Simulation summary

Si$_{2}$N$_{2}$O in non-crystalline form, reaction Si-O + H2 → Si-H + H-O of one molecule with one Si-O bond, attack at the Si of one SiO1N3 unit, 1.64 Å bond picked for low saddle-point energy, leaving O shared by 2 Si with a bridging angle of 115° by PBE0-D3(BJ) on r2SCAN+rVV10 geometries (remark: a learned potential made the glass) => computed Γ-point band gap of the cell before the molecule is introduced 5.38 eV, computed zone-centre energy gap of the cell before the neighbouring molecule reacts 5.41 eV
amorphous HfO2, reaction Hf-O + NH3 → Hf-NH2 + H-O of one molecule with one Hf-O bond, at one 1.92 Å bond picked for a low transition state and for a low product, with the attacked Hf bonded to 7 O, and the leaving O to 2 Hf at an angle of 113° to the bond by r2SCAN+rVV10 (remark: a learned potential made the glass; the attacked bond doesn't fully break) => computed band gap E$_{g}$ at Γ for the transition structure 4.16 eV, computed Γ-point electronic gap of the cell in the reaction's final state 4.45 eV
amorphous SiC:H dielectric whose H atomic fraction is 42% (represented by Si$_{40}$C$_{44}$H$_{60}$), reaction Si-CH3 + HF → Si-F + CH4 of one molecule with one Si-CH3 bond, at one typical 1.88 Å bond of the attacked SiC4 unit, leaving-group C attached to 3 H and 1 Si, its other bonds at 106°, 108° and 120° to this one by r2SCAN+rVV10 (remark: the glass is a bond-switching model) => computed Γ-point band gap of the cell before the molecule is introduced 3.07 eV, computed zone-centre energy gap of the cell before the neighbouring molecule reacts 3.09 eV, computed band gap E$_{g}$ at Γ for the transition structure 2.80 eV, computed Γ-point electronic gap of the cell in the reaction's final state 3.04 eV
porous OSG low-k dielectric (SiCOH) with Si:CH3 = 3:2 (represented by Si$_{27}$C$_{18}$O$_{45}$H$_{54}$), reaction Si-O + H2O → Si-OH + H-O of one molecule with one Si-O bond, for cleavage of one 1.61 Å bond selected for a low transition-state energy, where the attacked Si has 4 O neighbors and the departing O has 2 Si neighbors, with an Si–O–Si angle of 148° by PBE0-D3(BJ) on r2SCAN+rVV10 geometries (remark: the glass is a bond-switching model) => computed Γ-point band gap of the cell before the molecule is introduced 7.77 eV, computed zone-centre energy gap of the cell before the neighbouring molecule reacts 7.24 eV, computed band gap E$_{g}$ at Γ for the transition structure 7.67 eV, computed Γ-point electronic gap of the cell in the reaction's final state 7.77 eV
glassy phosphosilicate network of composition Si$_{32}$P$_{4}$O$_{74}$ with 0.125 P atoms per Si, reaction P-O + NH3 → P-NH2 + H-O of one molecule with one P-O bond, for cleavage of one 1.59 Å bond selected for a low transition-state energy, where the attacked P has 4 O neighbors and the departing O has 2 P neighbors, with an P–O–P angle of 132° by PBE0-D3(BJ) on r2SCAN+rVV10 geometries (remark: the glass is a bond-switching model; the highest of 2 saddles; a higher saddle may lie on the way) => computed band gap E$_{g}$ at Γ for the transition structure 6.96 eV
hydrogenated amorphous silicon carbon nitride (SiCN:H) with 39 at.% H (model composition Si$_{36}$N$_{22}$C$_{28}$H$_{54}$), reaction Si-N + H2O → Si-OH + H-N of one molecule with one Si-N bond, for one representative 1.72 Å Si–N bond, attacked Si coordinated by 4 N, leaving N by 3 Si, at 120° and 127° to the breaking bond by PBE0-D3(BJ) on r2SCAN+rVV10 geometries (remark: the glass is a bond-switching model; the attacked bond doesn't fully break) => computed band gap E$_{g}$ at Γ for the transition structure 5.46 eV, computed Γ-point electronic gap of the cell in the reaction's final state 5.49 eV
CH$_{2}$-bridged OSG (SiCOH) with CH$_{2}$ at 25% of the bridging sites (modeled as Si$_{32}$C$_{16}$O$_{48}$H$_{32}$), reaction Si-O + H2 → Si-H + H-O of one molecule with one Si-O bond, attack on Si bonded to 4 O, cleaving one typical 1.63 Å bond to O that bridges 2 Si at 128° by PBE0-D3(BJ) on r2SCAN+rVV10 geometries (remark: the glass is a bond-switching model) => computed Γ-point band gap of the cell before the molecule is introduced 7.17 eV, computed zone-centre energy gap of the cell before the neighbouring molecule reacts 7.21 eV, computed band gap E$_{g}$ at Γ for the transition structure 7.12 eV, computed Γ-point electronic gap of the cell in the reaction's final state 7.13 eV
amorphous SiO2 of low density, reaction Si-O + HF → Si-F + H-O of one molecule with one Si-O bond, at one 1.61 Å bond picked as typical, with the attacked Si bonded to 4 O, and the leaving O to 2 Si at an angle of 146° to the bond by PBE0-D3(BJ) on r2SCAN+rVV10 geometries (remark: the glass is a bond-switching model) => computed Γ-point band gap of the cell before the molecule is introduced 8.24 eV, computed zone-centre energy gap of the cell before the neighbouring molecule reacts 8.23 eV
amorphous SiOₓ with x = 1.5 (modelled as Si44O66), reaction Si-O + HF → Si-F + H-O of one molecule with one Si-O bond, at one 1.66 Å bond picked for a low transition state, with the attacked Si bonded to 3 O and 1 Si, and the leaving O to 2 Si at an angle of 121° to the bond by PBE0-D3(BJ) on r2SCAN+rVV10 geometries (remark: the glass is a bond-switching model) => computed Γ-point band gap of the cell before the molecule is introduced 4.65 eV, computed zone-centre energy gap of the cell before the neighbouring molecule reacts 4.66 eV, computed Γ-point electronic gap of the cell in the reaction's final state 4.58 eV